Within DD-PBE0 on HSE06 geometries, an O vacancy next to an O vacancy (V<sub>O</sub>–V<sub>O</sub>) in A-type La<sub>2</sub>O<sub>3</sub> (charge -3, spin 3/2, on the O site with 4 La at a mean 2.39 Å and the O site with 4 La at a mean 2.39 Å, about C2h symmetry, nucleus: O with 6 La at 2.66 to 2.77 Å, 2.77 Å from the atom with the most spin, mean of 2 alike) (remark: the ground state is unsure) is found to have a ¹⁷O hyperfine coupling (A<sub>xx</sub> + A<sub>yy</sub> + A<sub>zz</sub>)/3 of -1.32 MHz, an anisotropic ¹⁷O hyperfine coupling constant b (A∥ = a + 2b) of -0.29 MHz, a ¹⁷O quadrupole coupling constant of 0.61 MHz and a ∫(ρ↑ − ρ↓) dV over the atom's Voronoi cell of 0.024 electrons. Ca-Ta co-doped wurtzite AlN with 4.17% Ca and 2.08% Ta on the cation sites (zero stress, one Al<sub>45</sub>Ca<sub>2</sub>TaN<sub>48</sub> special quasirandom structure (SQS), single-domain) was studied in DFT-HSE06 (remark: not checked against measurements), where its elastic modulus C11 equals 372 GPa, its elastic modulus C12 equals 138 GPa, its elastic modulus C13 equals 115 GPa, its elastic modulus C33 equals 336 GPa and its elastic modulus C44 equals 112 GPa. Within DFT-r2SCAN, ZnO (P63mc) with Ti on 2.78% of the Zn sites (1.2×10²¹ cm⁻³) (periodic array of neutral dopants, at the undoped r2SCAN lattice, no spin-orbit coupling) (remark: the same calculation in HSE06 missed its lab check) is found to have a theoretical change in E<sub>g</sub> with doping (host-like valence edge to host-like conduction edge) of -0.021 eV. the aqueous conversion of [Zr(C2O4)(H2O)6]²⁺ (dodecahedral, singlet, ligand bound by 2 carboxyl O) to [Zr(C2O4)(H2O)5]²⁺ (capped trigonal prismatic, singlet, ligand bound by 2 carboxyl O) (balanced by liquid water; ligand, in any protonation state: oxalate) was studied in PBE0-D3(BJ)/SMD//B3LYP-D4 with no outer waters (remark: not checked against measurements), where its standard ΔG at 25 °C equals 7.1 kJ/mol. polar orthorhombic HfO<sub>2</sub> (space group 29) with cation-site Ca at 3.12% and compensating O vacancies on 1.56% of the O sublattice (coherent with the (001) plane of the polar phase at +3% biaxial strain, in its own most stable orientation, one SQS supercell (Hf<sub>31</sub>CaO<sub>63</sub>)) was studied in r2SCAN+rVV10, where its mean Bader charge on Ca atoms equals 1.59 e, its mean Bader charge on Hf atoms equals 2.73 e and its mean Bader charge on O atoms equals -1.37 e. Within r2SCAN+rVV10, the reaction SiMe3Cl → SiMe3* + Cl* (dissociative adsorption) on bare α-Al2O3(0001) (1.37 nm² cell) is found to have a ZPE contribution to the surface reaction barrier E<sub>a</sub>, referenced to the adsorbed reactant of -0.02 eV, a ΔE<sub>ZPE</sub> of the TS with respect to the separated reactants of -0.02 eV, a change in zero-point energy on adsorption, before reaction of 0.00 eV and a ZPE correction to the reaction energy, separated reactants → product of -0.01 eV. HBr-mediated Ti–O bond scission in the TiO<sub>2</sub> model cluster Ti(OH)<sub>3</sub>-OTi(OH)<sub>3</sub> in water (3 additional explicit water molecules, 1 M preassociated etchant, incoming ligand binds to the metal first) was studied in ωB97M-V/SMD//B3LYP-D4 (remark: this method missed its lab check; includes the metal's uptake of water; the metal may hold too few waters; forms with a further bridge, which can be much lower, were left out), where its relative Gibbs energy of the pre-reactive complex (25 °C, separated reactants as zero) equals -21.1 kJ/mol, its ΔG at 25 °C from the separated reactants to the first transition state (Ti–Br bond formation with hydrogen transfer) equals 33.8 kJ/mol, its Gibbs energy with respect to the infinitely separated reactants of the intermediate with the bond intact and a new group other than water coordinated to the metal at 25 °C equals 7.5 kJ/mol, its Gibbs free energy of TS2 (Ti–O bond cleavage) relative to the separated reactants at 25 °C equals 27.5 kJ/mol and its Gibbs free energy of the product complex relative to the separated reactants at 25 °C equals 21.0 kJ/mol. The etch step (*N)SiF3 + H2O(g) → *NH + SiF3(OH)(g) (H2O breaking the last Si-N back bond; once the site has reacted with 2 HF) on β-Si3N4(0001) with 6.0 OH and 6.0 NH per nm² (1.50 nm² cell) was studied in rev-vdW-DF2//r2SCAN+rVV10 (remark: not checked against measurements; the surface is metastable, as it has a lower form), where its initial-state adsorption energy E<sub>ad</sub> (negative for binding) equals -0.57 eV, its energy of the separated products relative to the separated reactants equals -0.38 eV, its reaction energy from separated reactants to adsorbed products equals -1.08 eV and its desorption energy of the gas-phase product equals 0.70 eV. Within r2SCAN+rVV10//PBE0-D3(BJ), the gas-phase reaction Cu(hfac)(vtms) → Cu(vtms) + hfac (hfac: hexafluoroacetylacetonate, vtms: vinyltrimethylsilane, SiC5H12) (remark: not checked against measurements) is found to have a heat of reaction, ΔH, at 298 K of 511.5 kJ/mol. Within r2SCAN+rVV10, wz-AlN with B on 8.33% of all cation sites, ordered into alternate cation layers along c (Al<sub>44</sub>B<sub>4</sub>N<sub>48</sub> supercell, zero stress) is found to have a piezoelectrically stiffened longitudinal sound velocity along the c axis of 11.33 km s⁻¹. Within r2SCAN+rVV10, a coherent epitaxial Os film on Zn(0001) (3-monolayer film) is found to have a work function Φ of 5.59 eV, a nearest-neighbour distance between first-layer atoms and substrate Zn atoms of 2.72 Å, a net Bader charge per atom of the first layer of -0.16 e, a magnitude of the Hirshfeld spin moment per top-layer atom of 0.00 μB and a top-layer d-band center, ε<sub>d</sub> − E<sub>F</sub> of -1.92 eV. gaseous AgO⁺ (triplet, cation of: silver monoxide) was studied in ωB97X-D3(BJ), where its Ag-O internuclear distance equals 2.340 Å.